First-principles data

Compound & Space group & Case & Functional & Formation energy in BEEF-vdW [eV per atom] & Spread of the formation energy over BEEF-vdW's ensemble [eV per atom] & Spread of the energy above the mixture of its competing phases [meV per atom] & Share of the ensemble in which it lies below the mixture of its competing phases [%] \\
\hline
Pt9Sc8Ca2 & R-3m & compare: mixture & BEEF-vdW & -1.134 & 0.151 & 26 & 28 \\